Experimentally, VSi2 (P6222) has a refractive index of 3.849. According to LAK, VSi2 (Pnma) has a 589 nm reflectivity of 42.81 %, a refractive index at a wavelength of 589 nm of 4.067, an optical constant k at λ = 589 nm of 1.665, a refractive index at a wavelength of 193 nm of 2.498 and an optical constant k at λ = 193 nm of 3.748.
According to r²SCAN, La3AsS3 (P2_1/m, No. 11) has a heat of formation of -2.3 eV per atom.